quartz (SiO2) in P3221, trigonal, vacancy-C pair (V_O–C_Si); r2SCAN (remark: some electrons of C_Si–v_O(-3) may be the host's own; C_Si–v_O(-3) may not be converged); (2-/3-) defect level above the top of the valence band: 6.72 eV
BN in F-43m, interstitial H next to interstitial H; PBE0; (2+/0) defect level above the top of the valence band: 2.32 eV
chalcopyrite BeGeN2, N antisite on the Ge site (N_Ge); HSE06; (+/0) defect level above the top of the valence band: 2.20 eV; (+/0) defect level below the bottom of the conduction band: 2.26 eV; (0/-) defect level above the top of the valence band: 3.16 eV; (0/-) defect level below the bottom of the conduction band: 1.30 eV; (-/2-) defect level above the top of the valence band: 3.58 eV; (-/2-) defect level below the bottom of the conduction band: 0.88 eV
1T-ZrS2 in P-3m1, trigonal, substitutional P on the S site (P_S); DD-RSH-CAM (remark: further charges may be stable); (3+/-) defect level above the top of the valence band: 1.18 eV; (3+/-) defect level below the bottom of the conduction band: 0.67 eV